Calculated properties

vacancy-ordered double perovskite Cl6PtRb2; DFT (r2SCAN); mass per unit volume 3.85 g/cc; decomposition energy ΔE_d (compound minus competing phases) -178 meV/atom; E_coh 3.15 eV atom⁻¹; vs experiment: density 3.94 g/cm³ (290.65 K)
LaNb3O6 in P-62m; DFT (r2SCAN); E_form -2.99 eV atom⁻¹
O11U4 in C2/m; r2SCAN+U; incompressibility 142 GPa
BeF3K in P212121; hybrid DFT (HSE06); computed VBM–CBM gap 9.41 eV
Li5Mn6N6 in C222; DFT (r2SCAN); mass per unit volume 4.03 g/cc; E_coh 3.82 eV atom⁻¹; DOS at the Fermi level 0.273 per eV per atom
BrPuS in Pmmn; DFT (PBEsol); Hubbard-I promotion energy of an f electron into empty conduction states 3.2 eV
IIrTe in P21/m; r2SCAN+D3; total magnetic moment per atom 0.00 μB/atom
YPtHg in P-62m; DFT (r2SCAN); E_form -0.93 eV atom⁻¹
Cd6O9Y2 in P-31m; DFT (r2SCAN); total magnetic moment per atom 0.00 μB/atom
AsCaNi in P-6m2; DFT (r2SCAN); E_form -0.91 eV atom⁻¹
B2Rh5ScU2 in P4/mbm; DFT (r2SCAN); mass per unit volume 11.50 g/cc; decomposition energy ΔE_d (compound minus competing phases) 126 meV/atom; E_coh 6.11 eV atom⁻¹; DOS at the Fermi level 0.89 per eV per atom
CuO6Pt3 in Cmmm; r2SCAN+rVV10; maximum local moment m_max 0.58 μ_B; saturation magnetization 0.09 T; spin polarization ratio at the Fermi energy (absolute value) 46 %; E(lowest non-FM order) − E(FM) 9 meV per magnetic atom